Simulation summary

ordered Sb2Se2.5S0.5 in No. 31, atomically thin sheet, 1 layer / PBE+D3(BJ) / average nearest-neighbor distance: 2.689 Å / thickness between the outermost atoms: 6.341 Å / unit-cell edge length a: 3.975 Å / b-axis length: 9.366 Å